DFT results

transition-state theory on ωB97M-V//r2SCAN+rVV10 gives the reaction Si(nBu)(OH)3 → C4H11O3Si* + H* (by O-H scission, opening one of the surface's Si-O bonds; Si(nBu)(OH)3 = butyltrihydroxysilane) on SiOCH model surface of methylated a-SiO₂ (2.8 Si-CH₃/nm², 1.4 OH/nm²) (1.45 nm² slab cell, gas phase at 10 Pa) (remark: r2SCAN+rVV10 missed its lab check on sticking probabilities; one patch of a glass that a learned potential made; the slab may have a lower form) an Arrhenius activation energy for reaction from the adsorbed state (250 °C) of 0.87 eV, a log k (base 10, k in s⁻¹) for the surface reaction from the adsorbed state at 250 °C of 4.1, a log10(k_−1/s⁻¹) for the reverse step at 250 °C of 0.2 and a log10 of the site-normalised forward rate (s⁻¹) at 250 °C, reverse step neglected of -1.2.